First-principles data

According to r2SCAN, Ba2PaO4 (barium protactinium oxide) [Pbam] has a F_vib including zero-point energy at 50 K of 42 meV atom⁻¹, a F_vib including zero-point energy at 100 K of 38 meV atom⁻¹, a F_vib including zero-point energy at 200 K of 23 meV atom⁻¹, a F_vib including zero-point energy at 298 K of -3 meV atom⁻¹, a F_vib including zero-point energy at 600 K of -122 meV atom⁻¹ and a F_vib including zero-point energy at 1000 K of -337 meV atom⁻¹.